First-principles data

Calculations on one impact of a neutral 50 eV Ar atom on (100)-oriented Si slab with a 2×1 reconstruction and every dimer atom singly terminated by Cl (incident along the normal, on a line that passes 0.51 Å from Cl 1.9 Å above the top and 0.27 Å from Si at the top, slab at 0 K) with DFT-r2SCAN (remark: not checked against measurements; one trajectory, not a mean) yield a lasting energy change (of the relaxed slab and whatever left it, at rest, over the untouched slab and the free projectile) of 6.50 eV.